At the DD-r²SCAN level, a Co atom occupying a Si lattice site (Co_Si) in zinc-blende Si0.5Ge0.5 (chemically ordered alloy, total spin moment of 2 μ_B in the -1 charge state and 3 μ_B in the -2 charge state) shows a (-/2-) charge transition level above the VBM of 0.64 eV and a (-/2-) charge transition level below the CBM of 0.46 eV.
At the DFT (r2SCAN) level, Sn on Si's site next to a vacancy of Si in diamond cubic Si (space group Fd-3m) (net spin 1 μB at charge +1 and 2 μB at charge 0) (remark: it has rearranged away from the named sites; the spin is unsure; depends on the cell's size; this method missed its lab check) shows a (+/0) charge transition level above the VBM of 0.11 eV and a (+/0) charge transition level below the CBM of 0.67 eV.
According to G0W0@r²SCAN + r²SCAN relaxation energies, a P atom occupying an O lattice site (P_O) in α-quartz SiO2 (space group No. 154) (remark: a charge may not be stable; the host's gap may be too narrow; not converged with the cell's size; not checked against measurements) has a (+/0) charge transition level above the VBM of 3.29 eV.
According to DD-RSH-CAM + a hydrogenic model with r²SCAN's band mass, a P atom occupying a Sn lattice site (P_Sn) in cassiterite (SnO2) (remark: the host's gap may be too wide; this method missed its lab check) has a (+/0) charge transition level above the VBM of 4.12 eV and a (+/0) charge transition level below the CBM of 0.03 eV.
At the DFT (r2SCAN) level, W on Hf's site in HfZrO4 (space group Pc) (an ordered alloy, in its lowest form at each charge) (remark: not checked against measurements) shows a (2+/+) charge transition level above the VBM of 2.46 eV, a pressure coefficient of the (+2/+1) transition level relative to the valence band maximum of -2 meV/GPa and a pressure coefficient of the energy separation from the (+2/+1) level up to the CBM of 15 meV/GPa.
According to DD-RSH-CAM, Pd on Zr's site in ZrO2 (space group P42/nmc) (remark: less sure for a partly filled d or f shell) has a (2+/0) charge transition level above the VBM of 2.41 eV, a (2+/0) charge transition level below the CBM of 4.26 eV, a (2-/3-) charge transition level above the VBM of 4.25 eV, a (2-/3-) charge transition level below the CBM of 2.42 eV, a (3-/4-) charge transition level above the VBM of 5.20 eV and a (3-/4-) charge transition level below the CBM of 1.46 eV.
According to r²SCAN+rVV10, P on Se's site in free-standing monolayer InSe (remark: such values missed their lab check) has a (+/0) charge transition level above the VBM of 0.34 eV, a (+/0) charge transition level below the CBM of 1.73 eV, a Fermi-level position of the +1/0 charge-state transition, with the vacuum level as zero of -5.93 eV, a (0/-) charge transition level above the VBM of 0.97 eV, a (0/-) charge transition level below the CBM of 1.10 eV and a Fermi-level position of the 0/-1 charge-state transition, with the vacuum level as zero of -5.30 eV.
At the DFT (r2SCAN) level, an Al–H defect pair (Al_La–H_i) in hexagonal La2O3 (space group No. 164) (most stable geometry for each charge state) (remark: not checked against measurements) shows a (+/-) charge transition level above the VBM of 2.82 eV, a pressure coefficient of the (+1/-1) transition level relative to the valence band maximum of -3 meV/GPa and a pressure coefficient of the energy separation from the (+1/-1) level up to the CBM of 5 meV/GPa.